DFT results

## an extra Bi atom in amorphous Ni60Nb40, relaxed from the largest voids, mean over sites
r2SCAN results
remark: a learned potential made the glass
Bader charge of Bi (at the easiest hop's saddle): -0.24 e
Bader volume of Bi (at the easiest hop's saddle): 21.0 Å³
magnetic moment of Bi (at the easiest hop's saddle): 0 μB
distance from Bi to its nearest atom (at the easiest hop's saddle): 2.45 Å

## Ni-site Bi in amorphous Ni55W45, mean across local environments, one per site
r2SCAN results
remark: a learned potential made the glass
Bader charge of Bi: -0.05 e
Bader volume of Bi: 18.2 Å³
magnetic moment of Bi: 0 μB
distance from Bi to its nearest atom: 2.48 Å

## niobium nitride (NbN) [P-6m2, hexagonal], vacancy-assisted Bi migration, substituting for N, as a complex with a vacant N site
r2SCAN results
Bader charge of Bi (at the transition state): -0.69 e
magnetic moment of Bi (at the transition state): 0 μB
relaxation volume (at the transition state): 26.2 Å³
shortest Bi-Nb distance (at the transition state): 2.47 Å
shortest Bi-N distance (at the transition state): 2.97 Å

## Cu [Fm-3m], Bi on Cu's site
r2SCAN results
Bader charge of Bi: 0.16 e
magnetic moment of Bi: 0 μB
relaxation volume: 16.5 Å³
shortest Bi-Cu distance: 2.67 Å

## PtAl2 [Fm-3m], Bi on Al's site
r2SCAN results
Bader charge of Bi: 0.23 e
magnetic moment of Bi: 0 μB
relaxation volume: 12.9 Å³
shortest Bi-Pt distance: 2.71 Å
shortest Bi-Al distance: 3.04 Å

## AlN [P63mc], cleavage through a sheet of Bi on N sites in the (10-10) plane, wurtzite structure, 1.62 Bi per nm² or 1 per 4 primitive cells of the plane, neutral cell, cut between atomic planes 1.79 Å apart, with Al and N outermost on both sides, with Bi on the relaxed surface after cleaving
r2SCAN results
Bader charge of Bi: -1.62 e
shortest Bi-Al distance: 2.61 Å
height of Bi above the outermost host atom: 1.48 Å